DFT results

MgSiTeO5 (P-1) was studied in r2SCAN+rVV10, where its density equals 4.29 g/cm³, its energy above the convex hull of competing phases equals 13 meV atom⁻¹ and its crystal binding energy relative to isolated atoms equals 5.29 eV per atom. Zn2In2S5 (P3m1) was studied in r2SCAN+rVV10, where its density equals 4.41 g/cm³ and its crystal binding energy relative to isolated atoms equals 3.45 eV per atom. Co2NbAs3 (Pnma) was studied in r2SCAN+rVV10, where its density equals 8.20 g/cm³, its energy above the convex hull of competing phases equals 58 meV atom⁻¹, its crystal binding energy relative to isolated atoms equals 4.69 eV per atom and its total DOS at the Fermi energy equals 0.65 per eV per atom. Be6AsP3 (I41md) was studied in DFT-r2SCAN, where its density equals 2.71 g/cm³, its energy above the convex hull of competing phases equals 5 meV atom⁻¹ and its crystal binding energy relative to isolated atoms equals 3.87 eV per atom. NiMgF5 (C2/c) was studied in DFT-r2SCAN, where its density equals 3.73 g/cm³ and its crystal binding energy relative to isolated atoms equals 4.23 eV per atom. Within DFT-r2SCAN, SnGaMn2Pa (I4mm) is found to have a density of 8.74 g/cm³, a crystal binding energy relative to isolated atoms of 3.99 eV per atom and a total DOS at the Fermi energy of 0.635 per eV per atom. Within r2SCAN+rVV10, Nb3SbS6 (Cm) is found to have a density of 4.41 g/cm³, an energy above the convex hull of competing phases of 22 meV atom⁻¹, a crystal binding energy relative to isolated atoms of 5.26 eV per atom and a total DOS at the Fermi energy of 0.34 per eV per atom. Hg9As4O16 (R3c) was studied in r2SCAN+rVV10, where its density equals 9.11 g/cm³, its energy above the convex hull of competing phases equals -9 meV atom⁻¹ and its crystal binding energy relative to isolated atoms equals 3.15 eV per atom. Within DFT-r2SCAN, Mo2VGe2 (P4/mbm) is found to have a density of 8.56 g/cm³, an energy above the convex hull of competing phases of 234 meV atom⁻¹, a crystal binding energy relative to isolated atoms of 4.77 eV per atom and a total DOS at the Fermi energy of 0.56 per eV per atom. SnYSr2N3 (Pnma) was studied in DFT-r2SCAN, where its density equals 5.34 g/cm³ and its crystal binding energy relative to isolated atoms equals 4.62 eV per atom. Be3Fe (P3m1) was studied in DFT-r2SCAN, where its density equals 4.05 g/cm³, its energy above the convex hull of competing phases equals 33 meV atom⁻¹, its crystal binding energy relative to isolated atoms equals 4.16 eV per atom and its total DOS at the Fermi energy equals 0.43 per eV per atom. Within r2SCAN+rVV10, WIrAu2Se6 (P21/m) is found to have a density of 9.49 g/cm³, an energy above the convex hull of competing phases of 95 meV atom⁻¹, a crystal binding energy relative to isolated atoms of 4.25 eV per atom and a total DOS at the Fermi energy of 0.09 per eV per atom. Within DFT-r2SCAN, aluminum phosphate (F222) is found to have a density of 2.21 g/cm³ and a crystal binding energy relative to isolated atoms of 5.65 eV per atom. As measured, AlPO4 (trigonal, P3121) has a density of 2.566 g/cm³ (293 K). Within DFT-r2SCAN, GaY4N5 (Pmn21) is found to have a density of 5.83 g/cm³, an energy above the convex hull of competing phases of 54 meV atom⁻¹ and a crystal binding energy relative to isolated atoms of 5.97 eV per atom. Within DFT-r2SCAN, TlGeSe3 (P1) is found to have a density of 5.73 g/cm³, an energy above the convex hull of competing phases of 27 meV atom⁻¹ and a crystal binding energy relative to isolated atoms of 3.06 eV per atom. Within DFT-r2SCAN, Ga3AuO6 (P21/m) is found to have a density of 7.20 g/cm³, an energy above the convex hull of competing phases of 38 meV atom⁻¹ and a crystal binding energy relative to isolated atoms of 4.46 eV per atom.